Simulation summary

Q: What does DD-PBE0 on HSE06 geometries give for Al on Hf's site next to interstitial H in HfO2 (Pca21) (charge +1, spin 1/2, about C1 symmetry, nucleus: Hf with 7 O at 2.05 to 2.26 Å, 2.13 Å from the atom with the most spin) (remark: a lower, rearranged state exists; the electron may be partly the host's own; the isotropic part lacks core polarization)?
A: The isotropic ¹⁷⁷Hf hyperfine coupling a is -13.0 MHz and the axial ¹⁷⁷Hf hyperfine coupling b (A∥ = a + 2b) is -0.35 MHz.